DFT results

At the DFT-r2SCAN level, Ni₉PbGe₂ [P3̄m1, #164] shows a mixing energy relative to Ni₃Ge and Ni₃Pb in the Pm3̄m structure of 35.34 meV per atom.

At the r2SCAN+rVV10 level, Ni9Pb2Ge [P-3m1] (remark: doubtful: it includes the strain energy of another functional's geometry) shows a mixing energy relative to Ni₃Ge and Ni₃Pb in the Pm3̄m structure of 26.81 meV per atom.